Compound  Symmetry  Theory  Volume [Å^3/atom]
Hg3ZnSeS2Te  Cm  PET-OMAD-S (machine-learned potential)  26.6
Cs2CdSnI6  Fm-3m  r2SCAN  45.4